Calculated properties

thallous sulfide (Tl2S), nanosheet | DFT (LDA) | ionization energy 4.9 eV
VTaNbO6 in C2/m | DFT-PBEsol | ρ 6.944 g/cc | average nearest-neighbor distance ⟨d_NN⟩ 1.972 Å | a-axis lattice constant 8.926 Å | lattice parameter b 6.784 Å | lattice parameter c 7.306 Å | lattice parameter β (conventional cell) 114.5 degrees
Cd4Mg2Se7Zn in R3m, uniaxial ε_[0001] = +3%, ε_⊥ = 0 | DFT-PBEsol | conduction-band effective mass 0.09 m_e
IPSn in Cm, +1.12% shear, axes [010] and [001] | DFT (LDA) | orientationally averaged effective hole mass (harmonic average) 0.611 m_e
CsLiO4Te in I-4 | PET-MAD-S 1.6 (machine-learned potential) | elastic tensor component C44 7.21 GPa
Ba3Fe2O5S in P4/mmm | DFT-PBE (remark: doubtful: it includes the strain energy of another functional's geometry) | E_f -1.9 eV/atom
KLaO2 in R-3m | DFT-PBEsol | lowest q = 0 optical phonon frequency ν_opt (minus sign if imaginary) 88.73 cm⁻¹
RuTa in P4/mmm, Cmmm starting structure | DFT-r2SCAN | E_f -0.3 eV/atom